Within DFT (PBEsol), He_i at the pure edge dislocation, b = (1/2)⟨111⟩, in tantalum metal (Ta) [Im-3m] (1/2⟨111⟩(110) slip system, dislocation line along ⟨112⟩, one defect every 8.0 Å along the dislocation) is found to have a distance between He and its closest neighboring atom at the core of 2.00 Å, a q_Löwdin(He) at the dislocation core of 0.20 e, a distance r from the core center, most stable site of 1.6 Å and an excess Voronoi volume of its most stable site in the clean dislocation core of 4.9 %.

Interstitial He at the 90° Shockley partial in Si [Fd-3m] (Burgers vector 1/6⟨112⟩, line along ⟨110⟩, glide plane (111), core structure: glide set, with the single-period reconstruction, one defect per 15.4 Å of line) was studied in r2SCAN meta-GGA, where its nearest-neighbor distance of He at the dislocation core, charge state 0 equals 2.48 Å, its Löwdin Q(He), core site, charge state 0 equals 0.04 e, its distance of the lowest-energy site from the dislocation core centre, charge state 0 equals 1.0 Å and its excess Voronoi volume of its most stable site in the clean dislocation core, for charge state 0 equals 2.0 %.